{"formula": "α-Al₂O₃", "case": "nearest-neighbor Zn_Al–V_O pair, charge 0, spin 1/2, about C1 symmetry, nucleus: Al with 5 O at 1.83 to 1.95 Å, 3.09 Å from the atom with the most spin", "xc": "PBEsol on HSE06 geometries", "remark": "the isotropic part lacks core polarization", "²⁷Al isotropic hyperfine coupling constant [MHz]": 142, "axial part b of the aluminum-27 hyperfine interaction (A∥ = A_iso + 2b) [MHz]": 12.3}